A neutral missing nitrogen atom (next to 2 Ta) in La$_2$TaN$_3$O (space group Immm) (35-atom supercell) was studied in DFT-HSE06 (remark: doubtful), where its net spin moment of the cell equals 0.250 μB and its largest spin moment on one atom equals 0.025 μB.
Within DFT-r2SCAN, Cd substituting for Al in GaAlS2Se (space group Cm) (1 in 6) is found to have a net spin moment of the cell of 0.997 μB and a largest spin moment on one atom of 0.426 μB.
A neutral Sr vacancy in SrGeF6 (space group R-3) (32-atom cell) was studied in vdW-DF2, where its net spin moment of the cell equals 2 μB and its largest spin moment on one atom equals 0.212 μB.
Fe substituting for Al in BaAl2O4 (space group P6322) (25% Fe) was studied in r2SCAN+SOC, where its net spin moment of the cell equals 4.999 μB, its largest spin moment on one atom equals 3.993 μB and its largest orbital moment on one atom, in size equals 0.012 μB.